rev-vdW-DF2 gives Ru(tmm)(CO)2 adsorbed on Ru/Si-terminated CsCl-type RuSi(110) (tmm: trimethylenemethane) a nearest-neighbour Ru_ads–Si_surf distance of 2.30 Å, a shortest Ru(adsorbate)–Ru(surface) bond length of 2.79 Å, a nearest-neighbour C_ads–Ru_surf distance of 2.07 Å, a r<sub>max</sub>(Ru–C), adsorbate-internal bonds of 2.23 Å, a max. C-C bond length (adsorbate) of 1.49 Å and a d(C–O) in the adsorbate of 1.18 Å.